Calculated properties

[MEAM (force field)] Mn3FeNi2 (P4/mmm): lowest optical phonon at the zone centre (negative if imaginary) = 131.8 cm⁻¹
[DFT-r2SCAN] Mn2Ga3 (P4/m), Sn substituting for Ga (next to 8 Ga and 4 Mn), 1 in 18: substitution energy = 1.19 eV
[TASK] RbMnCl2Br (I4/mcm), neutral Rb vacancy defect (Vac_Rb), simulation box of 40 atoms (remark: doubtful: the moment doesn't fit the electron count, so bands are partly filled on this k-mesh): net spin moment of the cell = 0.507 μB, largest spin moment on one atom = 4.584 μB
[MS-PBEl] Rh2PdAl3 (P4/mmm): density of states within about 0.4 eV of the Fermi level = 0.305 states/eV per atom
[DFT (LDA)] Ge3Te4 (R-3m): volume = 26.4 Å³ per atom
[DFT-HSE06] cubic perovskite CsCdF3 (Pm-3m), Mg substituting for Cd, 1 in 7 (remark: doubtful: it includes the strain energy of another functional's geometry): substitution energy = -3.77 eV
[DFT-PBEsol] BaSrAu4 (P6/mmm), neutral Sr vacancy, 24-atom cell: density of states within about 0.4 eV of the Fermi level = 0.283 states/eV per atom
[DFT-HSE06] LaLu3Cr4C2Si4 (Amm2): volume = 16.1 Å³ per atom